Within r2SCAN, the (110) surface of BaSr3Pd in Cmc21 (14.8 Å film) (remark: doubtful: the cells may differ in a second way, such as a distortion that only some of them made, so their differences needn't come from the stated change) is found to have a WF of 2.29 eV.
Within TM, orthorhombic RbKPtTe2(100) surface in Imm2, orthorhombic (8.0 Å thick layer) is found to have a WF of 3.40 eV.
Within WC, the (11-20) surface of LaFe in R-3m (7.9 Å film) is found to have a WF of 2.32 eV.
Within HSE06, a thin (10-10)-oriented layer of Hf6Sb2As (around 13 Å in thickness, indices relative to the ordered structure's axes, outermost Hf exchanged for Zr) is found to have a WF of 3.94 eV.
Within r2SCAN, rhombohedral HfNiSi(10-11) surface in R-3m, rhombohedral (10.5 Å thick layer) is found to have a WF of 4.02 eV.
Within HSE06, the (100) surface of SrCo2Ga5 in Immm (5.9 Å film) is found to have a WF of 3.80 eV.
orthorhombic NbPtGe(001) surface in Pnma, orthorhombic (3.7 Å thick layer) was studied in r²SCAN+SOC, where its WF equals 4.25 eV.
Within r²SCAN+SOC, monoclinic Sr2Pt2In(010) surface in C2/c, monoclinic (8.9 Å thick layer) is found to have a WF of 3.06 eV.
A (010)-oriented surface of orthorhombic manganese tetraboride (MnB4) in Pnnm, orthorhombic (13.3 Å thick layer) was studied in mBEEF (remark: doubtful), where its WF equals 5.88 eV.
tetragonal Fe2Pd3Au(110) surface in P4/mmm, tetragonal (3.9 Å thick layer) was studied in PBEsol, where its WF equals 5.00 eV.
Within r2SCAN, tetragonal EuRu2As2(101) surface in I4/mmm, tetragonal (7.7 Å thick layer) is found to have a WF of 4.61 eV.
Within PBEsol, orthorhombic AuSn(001) surface in Pnma, orthorhombic (11.1 Å thick layer) is found to have a WF of 4.29 eV.